DFT results

## Ni3Fe4Cu in Cmmm, #65
PET-OMat-S (machine-learned potential) results
formation energy per atom: 0.0 eV atom⁻¹

## TiV2Cr in P4/mmm, #123, neutral H interstitial (H_i), 32 atoms per supercell
SOGGA11 results
D(E) averaged from about 0.4 eV below to about 0.4 eV above EF: 1.383 states/eV per atom

## WMo2VS8 in P-6m2, #187, neutral O interstitial (O_i), 36 atoms per supercell
HISS results
total spin moment ms of the cell: 3.073 μB
largest local magnetic moment (spin contribution): 1.157 μB

## KAuS3 in C2/c, #15
PET-OMat-S (machine-learned potential) results
remark: without LO-TO splitting
maximum zone-center phonon frequency (no LO-TO splitting): 421 cm⁻¹

## In3Al2P4As in Imm2
r2SCAN meta-GGA results
mh* (harmonic average over directions): 0.255 m0

## Mg2YPd4Al in R-3m
DFT (PBEsol) results
calculated energy gap: 0.0 eV

## Cs3KNiO4 in Cm, #8
r2SCAN meta-GGA results
largest local magnetic moment (spin contribution): 0.954 μB
excess enthalpy over a mechanical mixture of C2/m Cs4NiO4 and C2/m K4NiO4: 10.22 meV/atom

## Ta2Mo9 in P-1, #2
PET-MAD-S 1.6 (machine-learned potential) results
formation energy per atom: -0.1 eV atom⁻¹

## PbSn5S6 in C2/m
mBEEF results
mean atomic volume: 25 A^3/atom

## Mg2HgZnS4 in I-42m, #121, (100) face, 8.5 Å thin film
WC results
ionization energy: 5.2 eV

## ScZn2 in P6_3/mmc, #194, (10-10) face, 13.5 Å thin film
r2SCAN meta-GGA results
work function φ: 3.4 eV

## MgMn2P2O8F2 in P1, #1, neutral missing P atom (v_P) (site 2 of 2), 30-atom host supercell, chemical potentials taken from the elemental phases
r2SCAN meta-GGA results
remark: doubtful: the cell isn't fully relaxed
energy of formation: 10.9 eV